First-principles data

Calculations on Nb2O5 in Pmmn with revTPSS (remark: doubtful: it includes the strain energy of another functional's geometry) yield a ΔE (vs. I4/mmm phase) of -135.4 meV atom⁻¹.
With PBEsol, we obtain for Ta2O5 in Cmmm a ΔE (vs. I4/mmm phase) of -149.9 meV atom⁻¹.
With LAK, we obtain for AgNaO in I4/mmm (started as I-4m2) a ΔE (vs. I4/mmm phase) of 0.00 meV atom⁻¹.
Calculations on fcc copper with EAM (force field) (remark: doubtful) yield a ΔE (vs. I4/mmm phase) of -31.14 meV atom⁻¹.